{"formula": "α-cristobalite SiO2(101) with 4.9 single silanols per nm²", "case": "etch step (*O)SiF(CH3)2 + HCl(g) → *OH + SiClF(CH3)2(g) (HCl breaking the last Si-O back bond), 1.63 nm² cell", "xc": "transition-state theory on r²SCAN+rVV10", "remark": "this method missed its lab check on barriers", "log10 of the rate of crossing the barrier in s⁻¹ (from the gas at 1 Torr, per free site, 25 °C)": -12.8, "log10 of the rate of crossing the barrier in s⁻¹ (from the gas at 1 Torr, per free site, 250 °C)": -6.2, "log10 of the rate of crossing the barrier in s⁻¹ (from the gas at 1 Torr, per free site, 600 °C)": -2.6, "log10 of the rate constant of crossing the barrier in s⁻¹ (from the adsorbed state, 25 °C)": -9.3, "log10 of the rate constant of crossing the barrier in s⁻¹ (from the adsorbed state, 250 °C)": -0.1, "log10 of the rate constant of crossing the barrier in s⁻¹ (from the adsorbed state, 600 °C)": 4.7}